DFT results

compound & space group & case & functional & remark & result \\
\hline
W$_{2}$SiGe & P2/m, No. 10 & in the unit cell of Ti$_{2}$SiGe & PBEsol & - & density of states within about 0.2 eV of the Fermi level 0.807 states/eV per atom; mean Fermi velocity 4.521 10⁵ m/s \\
PtLuGe$_{3}$ & I4mm, No. 107 & - & r2SCAN & - & density of states within about 0.2 eV of the Fermi level 0.272 states/eV per atom; Drude plasma energy (mean over directions) 4.947 eV; Drude plasma energy (in the basal plane) 5.667 eV; Drude plasma energy (along c) 3.034 eV; resistivity times mean free path, ρλ (mean over directions) 18.00 10⁻¹⁶ Ω m²; resistivity times mean free path, ρλ (in the basal plane) 14.23 10⁻¹⁶ Ω m² \\
LiO$_{8}$ & C2, No. 5 & ε$_{biax}$ = -0.8% in the (001) plane & HSE06 & doubtful: the k-mesh, or the interpolation on it, may be too coarse & density of states within about 0.2 eV of the Fermi level 0.195 states/eV per atom \\
Cu$_{2}$Sc & P6/mmm, No. 191 & - & r2SCAN & - & density of states within about 0.2 eV of the Fermi level 0.648 states/eV per atom; mean Fermi velocity 4.695 10⁵ m/s; Drude plasma energy (mean over directions) 5.694 eV; Drude plasma energy (in the basal plane) 6.235 eV; Drude plasma energy (along c) 4.418 eV; resistivity times mean free path, ρλ (mean over directions) 9.025 10⁻¹⁶ Ω m² \\
FePt2Hg & P4/mmm & on the lattice of FePt2Zn & WC & - & density of states within about 0.2 eV of the Fermi level 0.543 states/eV per atom; mean Fermi velocity 5.103 10⁵ m/s; spin polarisation near the Fermi level -54.55 %; largest spin moment on one atom 2.889 μB \\
Ga$_{2}$ZnAgTi$_{2}$ & P$\bar{6}$m2, No. 187 & external pressure of 12 GPa & LDA & - & density of states within about 0.2 eV of the Fermi level 0.637 states/eV per atom \\
η-Sn$_{4}$Au & Ccce, No. 68 & ε$_{biax}$ = +1.6% in the (010) plane, all other strains zero & r2SCAN+SOC & - & density of states within about 0.2 eV of the Fermi level 0.432 states/eV per atom; energy relative to the unstrained cell 5.421 meV/atom; mean in-plane stress, positive in tension 1.965 GPa \\
Pt$_{2}$RhSc & P4/mmm, No. 123 & - & LDA & - & density of states within about 0.2 eV of the Fermi level 0.854 states/eV per atom; mean Fermi velocity 4.183 10⁵ m/s \\
WTiGeSi$_{3}$ & C2, No. 5 & - & LDA & - & density of states within about 0.2 eV of the Fermi level 0.358 states/eV per atom \\
TiWGe$_{2}$ & P$\bar{6}$m2, No. 187 & - & r2SCAN+SOC & - & density of states within about 0.2 eV of the Fermi level 0.495 states/eV per atom; mean Fermi velocity 4.115 10⁵ m/s \\
Sc$_{3}$As$_{2}$S & P$\bar{3}$m1, No. 164 & ε$_{biax}$ = +3.6% in the (0001) plane & LDA & - & density of states within about 0.2 eV of the Fermi level 0.351 states/eV per atom; energy relative to the unstrained cell 25.41 meV/atom; mean in-plane stress, positive in tension 5.896 GPa \\
Al$_{2}$Sc$_{6}$BO & Fm$\bar{3}$m, No. 225 & - & r2SCAN & - & density of states within about 0.2 eV of the Fermi level 0.333 states/eV per atom \\